Simulation summary

| Compound | Case | Functional | Bader charge of O (ground state) [e] | Bader charge of O (with the core hole, counting its charge) [e] | Adsorbate's gain of Bader electrons with the core hole (which overstates the charge transfer) |
|---|---|---|---|---|---|
| clean Rh(111) | O atom (bonded to O, and to Rh of the surface) of intact adsorbed O2, surface coverage 1.01 nm⁻² | r²SCAN on r²SCAN+rVV10 geometries | -0.36 | -0.29 | 0.85 |